Calculated properties

## gallium-doped Al0.75Sc0.25N, rocksalt phase, doping level 50% of cation sites, zero external stress, random alloy modelled by one Ga24Sc12Al12N48 SQS
r2SCAN+rVV10 results
effective coordination number of N: 5.9
average bond distance of N to its bonded neighbors: 2.117 angstrom

## (Mg, Ti) co-doped layered hexagonal AlN with 8.33% Mg and 8.33% Ti on the cation sites, layers held flat, epitaxially strained to the (0001) plane of the wurtzite phase at 0% biaxial strain, single Al40Mg4Ti4N48 SQS
r2SCAN+rVV10 results
effective coordination number of N: 3.7
average bond distance of N to its bonded neighbors: 1.849 angstrom

## wurtzite AlN co-doped with Mg (25% of cation sites) and W (8.33% of cation sites), zero external stress, random alloy modelled by one Al32Mg12W4N48 SQS
r2SCAN+rVV10 results
effective coordination number of N: 3.7
average bond distance of N to its bonded neighbors: 1.915 angstrom

## wurtzite GaN co-doped with Mg (12.5% of cation sites) and Ge (12.5% of cation sites), zero external stress, random alloy modelled by one Ga36Mg6Ge6N48 SQS
r2SCAN+rVV10 results
effective coordination number of N: 3.9
average bond distance of N to its bonded neighbors: 1.942 angstrom

## wurtzite GaN co-doped with Be (16.7% of cation sites) and Sn (16.7% of cation sites), zero external stress, random alloy modelled by one Ga32Be8Sn8N48 SQS
r2SCAN+rVV10 results
effective coordination number of N: 3.9
average bond distance of N to its bonded neighbors: 1.934 angstrom

## Be/Hf co-doped zinc-blende AlN (4.17% Be and 4.17% Hf, as fractions of cation sites), zero external stress, random alloy modelled by one Al44Be2Hf2N48 SQS
r2SCAN+rVV10 results
effective coordination number of N: 4.0
average bond distance of N to its bonded neighbors: 1.894 angstrom

## In-doped zinc-blende Al0.83Sc0.17N (16.7% of cations replaced), zero external stress, random alloy modelled by one Al32Sc8In8N48 SQS
r2SCAN+rVV10 results
effective coordination number of N: 3.8
average bond distance of N to its bonded neighbors: 1.951 angstrom

## layered hexagonal phase of Ga0.75Sc0.25N with a boron cation fraction of 16.7%, constrained to stay flat, zero external stress, random alloy modelled by one Ga28Sc12B8N48 SQS
r2SCAN+rVV10 results
effective coordination number of N: 2.5
average bond distance of N to its bonded neighbors: 1.751 angstrom

## AlN in the NaCl (B1) structure containing 33.3% zinc and 16.7% vanadium on the metal sites, zero external stress, random alloy modelled by one Al24Zn16V8N48 SQS
r2SCAN+rVV10 results
effective coordination number of N: 5.3
average bond distance of N to its bonded neighbors: 2.037 angstrom

## wurtzite GaN with Mg on 4.17% of the cation sites and Hf on 4.17% of the cation sites, stress-free, one quasi-random Ga44Mg2Hf2N48 cell
r2SCAN+rVV10 results
effective coordination number of N: 4.0
average bond distance of N to its bonded neighbors: 1.954 angstrom

## Mg/Zr co-doped zinc-blende AlN (4.17% Mg and 4.17% Zr, as fractions of cation sites), zero external stress, random alloy modelled by one Al44Mg2Zr2N48 SQS
r2SCAN+rVV10 results
effective coordination number of N: 3.9
average bond distance of N to its bonded neighbors: 1.903 angstrom

## tetragonal P42/nmc HfO2 co-doped with Ta on 3.12% of cation sites and N on 1.56% of anion sites, zero external stress, random alloy modelled by one Hf31TaO63N SQS
r2SCAN+rVV10 results
remark: the tetragonal cell is distorted, and is tetragonal only on average; the atoms moved further after the cell was relaxed, which leaves some stress
effective coordination number of N: 3.1
average bond distance of N to its bonded neighbors: 2.065 angstrom